1. VIr₅(100) surface (Cmmm), 5.7 Å thin film: DFT-PBEsol work function 5.24 eV
2. VWAsP(010) surface (Pmn2₁), 5.7 Å thin film: rMS-RPBEl work function 4.76 eV
3. Rh₂CoSe₆(110) surface (C2/m), 14.3 Å thin film: DFT-HSE06 work function 5.43 eV
4. Ti2ZnAl3 (Cmmm), (100) surface, 5.8 Å film: DFT-PBEsol work function 4.16 eV